First-principles data

Task: estimate the HSE06 result for an N vacancy near the interface of pseudomorphic Al0.5Ga0.5N on GaN(0001) (1.6-Å depth in GaN relative to interface 1, (0001) (Ga-polar) GaN face adjoining Al0.5Ga0.5N, bonded to 4 Ga atoms) (remark: one site in one model; a metastable level; this method missed its lab check).
Answer: thermodynamic charge transition level ε(+2/+1) referenced to the Al0.5Ga0.5N valence band maximum 0.79 eV and (+2/+1) charge transition level below the CBM of Al0.5Ga0.5N 3.36 eV